gaseous CH2FCN⁻ (doublet, much stretched, anion of: fluoroacetonitrile) was studied in ωB97X-D3(BJ), where its Hirshfeld partial charge on fluorine equals -0.59 e, its Hirshfeld partial charge on nitrogen equals -0.36 e, its Hirshfeld spin on F equals 0.20 and its Hirshfeld spin on N equals 0.24.